DFT results

r2SCAN+rVV10 predicts that Bi4V2O11 (P1) has a valence-band separation Ev1 − Ev2 of 0.19 eV.